First-principles data

Within r2SCAN, TaCrC<sub>2</sub> (P4/mmm, #123) is found to have a formation energy of -0.4 eV per atom.

Within PET-OMat-S (machine-learned potential), Sb<sub>3</sub>N<sub>5</sub> (Imm2, #44) is found to have a formation energy of 0.7 eV per atom.

Within PBE, TmNdMn<sub>5</sub>Sn (Cmcm, #63) is found to have a formation energy of 0.1 eV per atom.

C2Si3 (R3m) was studied in PBEsol, where its formation energy equals 0.0 eV per atom.

Within PBE, Pb2Si4C5Ge (P3m1) (remark: doubtful: it includes the strain energy of another functional's geometry) is found to have a formation energy of 0.3 eV per atom.

Within AM05, BaPb2S3 (P-3m1) (remark: doubtful: it includes the strain energy of another functional's geometry) is found to have a formation energy of -1.0 eV per atom.

Within PBE+U, EuSr<sub>2</sub>Al<sub>2</sub>As<sub>4</sub> (C2/c, #15) is found to have a formation energy of -1.0 eV per atom.

ordered AlSb<sub>0.5</sub>As<sub>0.5</sub> (P-4m2, #115) was studied in LDA, where its formation energy equals -0.3 eV per atom.